r²SCAN molecular dynamics gives one impact of a neutral 25 eV Xe atom on bare monoclinic HfO2(-111) (incident along the normal, aimed at a point 0.1 Å from the highest Hf atom, on a line that passes 1.69 Å from O at the top and 0.10 Å from Hf 0.9 Å below the top, slab at 0 K) (remark: one trajectory, not a mean) a greatest depth of the Xe (below the host's highest atom, negative above it) of -0.78 Å, a closest approach of the projectile to any Hf atom of 1.89 Å and a closest approach of the projectile to any O atom of 2.21 Å.